First-principles data

formula & system & method & remark & standard reduction potential vs SHE [V] \\
\hline
aqueous half-reaction [Cu(NO3)(H2O)5]⁺ + e⁻ ⇌ [Cu(NO3)(H2O)3] + 2 H2O & ligand, in any protonation state: nitrate & ωB97M-V/SMD//B3LYP-D4 with 12 explicit outer waters & the method's mean absolute error on like measurements is 0.19 V & 0.20 \\
aqueous half-reaction [Cu(C3H4N2)2(H2O)4]²⁺ + e⁻ ⇌ [Cu(C3H4N2)2]⁺ + 4 H2O & ligand, in any protonation state: pyrazole & r2SCAN-D4/SMD//B3LYP-D4 with 12 explicit outer waters & the method's mean absolute error on like measurements is 0.30 V & 0.18 \\
aqueous half-reaction [Ti(H2O)7]⁴⁺ + e⁻ ⇌ [Ti(H2O)6]³⁺ + H2O & - & ωB97M-V/C-PCM//B3LYP-D4 with no outer waters and a literature proton hydration energy & the same calculation in ωB97M-V/SMD missed its lab check & 3.35 \\
aqueous half-reaction [Ir(NH3)2(H2O)4]⁴⁺ + e⁻ ⇌ [Ir(NH3)2(H2O)4]³⁺ & - & r2SCAN-D4/SMD//B3LYP-D4 with no outer waters and a literature proton hydration energy & the same calculation in ωB97M-V/SMD missed its lab check; the method's mean absolute error on like measurements is 0.26 V & 2.66 \\
the aqueous half-reaction [MoCl3(OH)(H2O)2] + H⁺ + e⁻ ⇌ [MoCl3(H2O)3] & - & PBE0-D3(BJ)/SMD//B3LYP-D4 with no outer waters & the same calculation in ωB97M-V/SMD missed its lab check; the method's mean absolute error on like measurements is 0.38 V & 0.41 \\
aqueous half-reaction [WO(OH)(H2O)4]²⁺ + e⁻ ⇌ [W(OH)3(H2O)3]⁺ & - & r2SCAN-D4/SMD//B3LYP-D4 with no outer waters and a literature proton hydration energy & the same calculation in ωB97M-V/SMD missed its lab check; the method's mean absolute error on like measurements is 0.26 V & -0.45 \\
the aqueous half-reaction [MoO2F3(OH)]²⁻ + e⁻ ⇌ [MoO2F3(OH)]³⁻ & - & ωB97M-V/SMD//B3LYP-D4 with no outer waters and a literature proton hydration energy & this method missed its lab check; the method's mean absolute error on like measurements is 0.49 V & -1.08 \\
aqueous half-reaction [RuO4]⁻ + H2O + H⁺ + e⁻ ⇌ [RuO3(OH)(H2O)]⁻ & - & ωB97M-V/C-PCM//B3LYP-D4 with no outer waters & the same calculation in ωB97M-V/SMD missed its lab check & 1.14 \\
aqueous half-reaction [RuF(OH)(H2O)4]²⁺ + e⁻ ⇌ [RuF(OH)(H2O)4]⁺ & - & r2SCAN-D4/SMD//B3LYP-D4 with no outer waters and a literature proton hydration energy & the same calculation in ωB97M-V/SMD missed its lab check; the method's mean absolute error on like measurements is 0.26 V & 0.96 \\
aqueous half-reaction [MoCl(OH)4(H2O)]⁻ + H⁺ + e⁻ ⇌ [MoCl(OH)3(H2O)2]⁻ & - & r2SCAN-D4/SMD//B3LYP-D4 with 12 explicit outer waters & the method's mean absolute error on like measurements is 0.30 V & -0.42 \\
aqueous half-reaction [WO(OH)(H2O)4]²⁺ + H⁺ + e⁻ ⇌ [W(OH)2(H2O)4]²⁺ & - & PBE0-D3(BJ)/SMD//B3LYP-D4 with no outer waters & the same calculation in ωB97M-V/SMD missed its lab check; the method's mean absolute error on like measurements is 0.38 V & -0.44 \\
aqueous half-reaction [Sb(OH)5(H2O)] + 2 H⁺ + 2 e⁻ ⇌ [Sb(OH)3] + 3 H2O & - & ωB97M-V/SMD//B3LYP-D4 with 12 explicit outer waters plus a DLPNO-CCSD(T) correction found without them & the method's mean absolute error on like measurements is 0.09 V & 0.56 \\
aqueous half-reaction [MoOF3(OH)(H2O)]⁻ + H⁺ + e⁻ ⇌ [MoF3(OH)2(H2O)]⁻ & - & PBE0-D3(BJ)/SMD//B3LYP-D4 with no outer waters & the same calculation in ωB97M-V/SMD missed its lab check; the method's mean absolute error on like measurements is 0.38 V & -0.44 \\
aqueous half-reaction [CrO2F(OH)] + 2 H2O + 3 H⁺ + 3 e⁻ ⇌ [CrF(OH)2(H2O)3] & - & ωB97M-V/C-PCM//B3LYP-D4 with no outer waters & the same calculation in ωB97M-V/SMD missed its lab check & 1.45 \\
aqueous half-reaction [Ru(C4H4O6)(H2O)4]⁺ + e⁻ ⇌ [Ru(C4H4O6)(H2O)3] + H2O & ligand, in any protonation state: L-tartrate & PBE0-D3(BJ)/SMD//B3LYP-D4 with 12 explicit outer waters & the method's mean absolute error on like measurements is 0.19 V; a structure keeps a stray imaginary mode & -0.22 \\
aqueous half-reaction [CoF4(H2O)2]⁻ + e⁻ ⇌ [CoF4]²⁻ + 2 H2O & - & LC-ωPBE-D3(BJ)/SMD//B3LYP-D4 with no outer waters and a literature proton hydration energy & the same calculation in ωB97M-V/SMD missed its lab check; the method's mean absolute error on like measurements is 0.44 V & 1.45 \\